Simulation summary

According to HSE06, mercury substituting for indium (next to 4 Ga and 8 In) in In6GaBi (P4/mmm) (1 out of 24) (remark: doubtful) has a density of states N(E) averaged over approximately EF ± 0.4 eV of 0.378 states/eV per atom.
According to r2SCAN, Si substituting for Ga (9-fold site) in LaPt6Ga4 (P-6m2) (1 in 12) has a density of states N(E) averaged over approximately EF ± 0.4 eV of 0.396 states/eV per atom.
According to LDA, palladium substituting for tin in NiAs-type SnCu (dopant: Pd, 25%) has a density of states N(E) averaged over approximately EF ± 0.4 eV of 0.429 states/eV per atom.
According to HSE06, antimony substituting for tellurium in a sheet of TaWS3Te (1 out of 6) has a density of states N(E) averaged over approximately EF ± 0.4 eV of 0.323 states/eV per atom.
According to HISS, TlNiO3 (Pnma) has a density of states N(E) averaged over approximately EF ± 0.4 eV of 0.093 states/eV per atom, an electron spin polarization in an energy window around EF of 100 % and a highest spin moment of any atom of 1.279 Bohr magnetons.
According to HSE06, the neutral silicon vacancy (3-fold site) in CaLa2Cu4Si4 (Immm) (33-atom supercell) has a density of states N(E) averaged over approximately EF ± 0.4 eV of 0.338 states/eV per atom.
At the PBEsol level, a neutral Ir vacancy in Nb2IrSi2 (C2/m) (30-atom cell) shows a density of states N(E) averaged over approximately EF ± 0.4 eV of 0.500 states/eV per atom.
At the r2SCAN level, Pd substituting for Co in Heusler HfCo2Sn (Fm-3m) (1 in 16) shows a density of states N(E) averaged over approximately EF ± 0.4 eV of 0.167 states/eV per atom, an electron spin polarization in an energy window around EF of 74.95 %, a net spin magnetization integrated over the cell of 17 Bohr magnetons and a highest spin moment of any atom of 1.338 Bohr magnetons.
According to BLYP, HfZr2Ti3Sn3 (Amm2) has a density of states N(E) averaged over approximately EF ± 0.4 eV of 0.823 states/eV per atom.
At the HSE06 level, neutral scandium on the gallium site in Sc2CoGa (Fm-3m) (32-atom supercell) (remark: not the ground state) shows a density of states N(E) averaged over approximately EF ± 0.4 eV of 0.407 states/eV per atom, an electron spin polarization in an energy window around EF of 1.87 %, a net spin magnetization integrated over the cell of 7.481 Bohr magnetons and a highest spin moment of any atom of 1.864 Bohr magnetons.
According to PBEsol+SOC, rock-salt ScSe (Fm-3m) has a density of states N(E) averaged over approximately EF ± 0.4 eV of 0.650 states/eV per atom.
At the HSEsol level, calcium substituting for magnesium in MgIr2In (Fm-3m) (1 out of 8) shows a density of states N(E) averaged over approximately EF ± 0.4 eV of 0.244 states/eV per atom.
According to HISS, TaRh4 (I4/mmm) has a density of states N(E) averaged over approximately EF ± 0.4 eV of 0.642 states/eV per atom.
According to r2SCAN+D3(BJ), ZrTaMo2S8 (P-6m2) has a density of states N(E) averaged over approximately EF ± 0.4 eV of 0.286 states/eV per atom.
According to rVV10, the neutral nickel vacancy (8-fold site) in VNi2Te3 (P21/m) (24-atom supercell) has a density of states N(E) averaged over approximately EF ± 0.4 eV of 0.705 states/eV per atom.
At the r2SCAN+D3(BJ) level, neutral niobium on the germanium site in NbGeAs (P4/nmm) (24-atom supercell) shows a density of states N(E) averaged over approximately EF ± 0.4 eV of 0.320 states/eV per atom.
At the HSE06 level, neutral lanthanum on the iridium site in LaIrZn (Pnma) (24-atom supercell) shows a density of states N(E) averaged over approximately EF ± 0.4 eV of 0.468 states/eV per atom.
According to optB88-vdW, neutral hydrogen at an interstitial site in V15Pt (Pm-3m) (32-atom supercell) has a density of states N(E) averaged over approximately EF ± 0.4 eV of 1.270 states/eV per atom.
At the HSE06 level, La2MnIr3 (R-3m) shows a density of states N(E) averaged over approximately EF ± 0.4 eV of 0.486 states/eV per atom, an electron spin polarization in an energy window around EF of 4.50 % and a highest spin moment of any atom of 4.163 Bohr magnetons.
At the PBEsol level, the neutral iridium vacancy (8-fold site) in Ir3InAl2 (P4/mmm) (24-atom supercell) shows a density of states N(E) averaged over approximately EF ± 0.4 eV of 0.282 states/eV per atom.
According to PBEsol, the neutral silver vacancy (site 5 of 5) in Ag12Zn3Al (P4/mmm) (32-atom supercell) has a density of states N(E) averaged over approximately EF ± 0.4 eV of 0.295 states/eV per atom.
According to HSE12s, a neutral Al interstitial in LaGa3Al (I4mm) (25-atom cell) has a density of states N(E) averaged over approximately EF ± 0.4 eV of 0.375 states/eV per atom.
According to PBEsol, Sc4Hf4CoIr3Cu4 (P-43m) has a density of states N(E) averaged over approximately EF ± 0.4 eV of 0.706 states/eV per atom and an energy of mixing ΔE_mix (reference states: ScHfIrCu and ScHfCoCu, both in space group F-43m) of 1.105 meV per atom.
At the r2SCAN level, Ag substituting for Ge in MnCo2Ge (Fm-3m) (1 in 8) shows a density of states N(E) averaged over approximately EF ± 0.4 eV of 0.487 states/eV per atom, an electron spin polarization in an energy window around EF of 18.15 %, a net spin magnetization integrated over the cell of 41.76 Bohr magnetons and a highest spin moment of any atom of 3.324 Bohr magnetons.